compound	symmetry	functional	remark	enthalpy of formation [eV/atom]	measured
BiSb3Te6	C2/m, #12	PET-OMat-S+D3(BJ) (machine-learned potential)	-	-0.15	-
SnGeO4	Immm, #71	DFT-PBE	-	-1.55	-
TiVMoN3	P3m1, #156	DFT-PBEsol	-	-1.17	-
ZrMo3Fe3Si6	Cmm2, #35	DFT-PBE	not the ground state	-0.34	-
HfSnS3Se	P3m1	r²SCAN+D3(BJ)	-	-1.19	-
Ba2ScTaO6	Pmm2, #25	LAK	doubtful: it includes the strain energy of another functional's geometry	-3.49	-
Ga6AlSb2As5	Cm, #8	PBEsol+D3(BJ)	-	-0.21	-
Ga2AsCl	P-6m2	rev-vdW-DF2	-	-0.29	-
Fe3Co5	Pmm2, #25	DFT (LDA)	doubtful: it includes the strain energy of another functional's geometry	0.05	-
Hf2ZrNiSi4	Pm, #6	DFT-PBE	-	-0.59	-
PbSi5Ge6	P3m1, #156	DFT-PBEsol	-	0.12	-
Zr6NbN7	R-3m, #166	rSCAN	doubtful: it includes the strain energy of another functional's geometry	-1.86	-
L21 MnPd2Ge	-	DFT-PBEsol	-	-0.29	-
rutile SnO2	P42/mnm	DFT-PBEsol	doubtful	-1.77	formation enthalpy -2.006 eV/atom (rutile)
TiSiO4	Ima2, #46	revTPSS	doubtful: it includes the strain energy of another functional's geometry	-2.81	-
Sn8SSe7	Cm, #8	rev-vdW-DF2	-	-0.49	-